With ωB97M-V/SMD//B3LYP-D4, we obtain for TS2 (SiF₃-N(CH₃)SiH₃ + HF, Si–N cleavage, SiCN cluster model, aq.) (3 further explicit waters, etchant at 1 mol/L, associative path; at this point: H transfer) a Si-N Wiberg bond order (bond to the leaving group) of 0.63, an intrinsic atomic orbital charge on the central Si of 2.02 e and an intrinsic atomic orbital charge on the leaving N of -0.94 e. Calculations on the first intermediate in the aqueous cleavage of the Si-N bond of Si(CH3)(OH)2-NHSiH3 (a cluster model of SiCN) by F⁻ with NH4⁺ (3 further explicit waters, etchant at 1 mol/L, its parts already together, associative path; at this point: adduct) with ωB97M-V/SMD//B3LYP-D4 yield a Si-N Wiberg bond order (bond to the leaving group) of 0.76, an intrinsic atomic orbital charge on the central Si of 1.75 e, an intrinsic atomic orbital charge on the leaving N of -1.18 e and a Si-F Wiberg bond order (new bond) of 0.36. With ωB97M-V/SMD//B3LYP-D4, we obtain for the second intermediate in the aqueous cleavage of the Si-N bond of Si(OH)3-NHSi(NH2)3 (a cluster model of silicon nitride) by OH⁻ (3 further explicit waters, etchant at 1 mol/L, associative path; at this point: adduct) a Si-N Wiberg bond order (bond to the leaving group) of 0.36, an intrinsic atomic orbital charge on the central Si of 1.85 e and an intrinsic atomic orbital charge on the leaving N of -0.95 e. With ωB97M-V/SMD//B3LYP-D4, we obtain for intermediate II of the aqueous-phase cleavage of Si–N in Si(CH₂SiH₃)(OH)₂–NHSiH₃ (SiCN cluster) by OH⁻ together with N(CH₃)₄⁺ (3 further explicit waters, etchant at 1 mol/L, its parts already together, associative path; at this point: adduct) a Si-N Wiberg bond order (bond to the leaving group) of 0.38, an intrinsic atomic orbital charge on the central Si of 1.75 e and an intrinsic atomic orbital charge on the leaving N of -0.95 e. Calculations on the second transition structure in the reaction where the HF₂⁻ anion cleaves the Si–N bond of Si(OH)₃–NH₂ (a molecular model of silicon nitride) in water (4 further explicit waters, etchant at 1 mol/L, associative path; at this point: Si-N breaks) with ωB97M-V/SMD//B3LYP-D4 yield a Si-N Wiberg bond order (bond to the leaving group) of 0.23, an intrinsic atomic orbital charge on the central Si of 1.93 e and an intrinsic atomic orbital charge on the leaving N of -0.80 e. With ωB97M-V/SMD//B3LYP-D4, we obtain for the first transition state for breaking the Si-N bond of the cluster Si(NH₂)₃-NH₂ (modelling silicon nitride) by water in aqueous solution (2 further explicit waters, in pure water, associative path; at this point: Si-O forms) a Si-N Wiberg bond order (bond to the leaving group) of 0.51, an intrinsic atomic orbital charge on the central Si of 1.74 e, an intrinsic atomic orbital charge on the leaving N of -0.78 e and a Si-O Wiberg bond order (forming bond) of 0.14. With ωB97M-V/SMD//B3LYP-D4, we obtain for the second transition state in the aqueous cleavage of the Si-N bond of Si(NH2)(OH)2-NHSiH3 (a cluster model of silicon nitride) by F⁻ with NH4⁺ (3 further explicit waters, etchant at 1 mol/L, its parts already together, associative path; at this point: H transfer) a Si-N Wiberg bond order (bond to the leaving group) of 0.52, an intrinsic atomic orbital charge on the central Si of 1.83 e and an intrinsic atomic orbital charge on the leaving N of -1.07 e. Calculations on TS3 of the aqueous Si(OH)₃-NHSiF₃ + H2O reaction assisted by H₃PO₄ (Si–N cleavage, cluster model of SiN_x) (3 further explicit waters, etchant at 1 mol/L, associative path; at this point: Si-N breaks) with ωB97M-V/SMD//B3LYP-D4 yield a Si-N Wiberg bond order (bond to the leaving group) of 0.23, an intrinsic atomic orbital charge on the central Si of 1.88 e and an intrinsic atomic orbital charge on the leaving N of -1.01 e.